Formula	Space group	Theory	Result
Nb2InB	No. 166	r2SCAN	average atomic basin volume of niobium from Bader analysis 15.0 Å3; average atomic basin volume of indium from Bader analysis 24.1 Å3; average atomic basin volume of boron from Bader analysis 12.1 Å3
Ga7BN8	No. 8	r2SCAN	average atomic basin volume of gallium from Bader analysis 9.0 Å3; average atomic basin volume of boron from Bader analysis 2.2 Å3; average atomic basin volume of nitrogen from Bader analysis 13.0 Å3
C7H4BrN3O2	P21/c	r2SCAN+rVV10	average atomic basin volume of carbon from Bader analysis 9.3 Å3; average atomic basin volume of hydrogen from Bader analysis 4.4 Å3; average atomic basin volume of oxygen from Bader analysis 16.3 Å3; average atomic basin volume of nitrogen from Bader analysis 15.0 Å3; average atomic basin volume of bromine from Bader analysis 34.2 Å3
Sr3Ag4Sn4	No. 71	r2SCAN	average atomic basin volume of strontium from Bader analysis 20.1 Å3; average atomic basin volume of silver from Bader analysis 24.6 Å3; average atomic basin volume of tin from Bader analysis 32.7 Å3